Simulation summary

Formula & Space group & Method & L* value & Redness (a*) & CIELAB b* & Colour coordinate C* (CIELAB) \\
\hline
Ca2Ag7Al3 & P2/m & DFT (r2SCAN) & 85 & 1 & 16 & 16 \\
Ta3Zn3C & Fd-3m & DFT (r2SCAN) & 76 & 1 & 2 & 2 \\
Sr2RhGa6 & P-3m1 & DFT (r2SCAN) & 84 & 1 & 9 & 9 \\
ZrRhIrIn & F-43m & DFT (r2SCAN) & 70 & 9 & -4 & 10 \\
LaAg2Sn & P63/mmc & DFT (r2SCAN) & 76 & 0.00 & 0.00 & 0.00 \\
Sn2SeS & R-3m & r²SCAN+rVV10 & 82 & 0.00 & -4 & 4 \\
MnRh4In3 & P4/mmm & DFT (r2SCAN) & 76 & 0.00 & 4 & 4 \\
Ba2Mg3Ga & R-3m & DFT (r2SCAN) & 81 & 0.00 & 7 & 7 \\
MgNi4Zn & F-43m & DFT (r2SCAN) & 84 & -2 & 6 & 6 \\
SrIn6 & P4/nbm & DFT (r2SCAN) & 87 & -1 & -1 & 2 \\
CaMn7O12 & Im-3 & r²SCAN+U & 44 & -1 & -1 & 2 \\
Sc3Pd2Ge4 & C2/m & DFT (r2SCAN) & 77 & -2 & 3 & 3 \\
Cr2FeNi9 & P4/mmm & DFT (r2SCAN) & 84 & -1 & 0.00 & 1 \\
ScNbRuRh & F-43m & DFT (r2SCAN) & 76 & 1 & 1 & 1 \\
RbIrCdIn2 & P4/mmm & DFT (r2SCAN) & 71 & 0.00 & -3 & 3 \\
Mg3Rh4Al & P4/mmm & DFT (r2SCAN) & 79 & 1 & 3 & 4 \\